First-principles data

r2SCAN+D3(BJ) gives Xe in Fm$\bar{3}$m a calculated minimum direct band gap of 6.935 eV. Experimentally, Xe (solid, Fm-3m) has a band gap of 9.33 eV.